Simulation summary

Compound; System; Functional; Remark; Initial-state zinc 1s core-electron binding energy minus its mean value in the film without defects [eV]; Initial-state zinc 1s core-electron binding energy minus that of the same atom without the defect [eV]
amorphous InGaZnO4 of low density (5.53 g/cm³); "Zn atom (bonded to 3 O; 3.13 Å from the defect) at an O vacancy (charge +2; the missing O was bonded to 1 Ga and 3 Zn; nearest metals Ga at 2.3 Å, Zn at 2.6 Å, Zn at 3.1 Å, Zn at 3.5 Å and Ga at 3.6 Å)"; DFT-r2SCAN; "not checked against measurements; a learned potential made the glass; without the cell's charged background, about 0.2 eV higher per unit of positive charge; with the core hole its sign may differ"; 0.86; -0.25
a-InGaZnO (In:Ga:Zn = 1:3:6); "Zn atom (bonded to 4 O; 3.61 Å from the defect) at interstitial H (charge +1; as a hydroxyl; nearest metals Zn at 2.5 Å, Zn at 2.5 Å, In at 2.7 Å, Ga at 2.9 Å and Zn at 3.0 Å)"; DFT-r2SCAN; "not checked against measurements; a learned potential made the glass; the structure isn't a minimum in HSE06; without the cell's charged background, about 0.2 eV higher per unit of positive charge; with the core hole its sign may differ"; -0.16; 0.01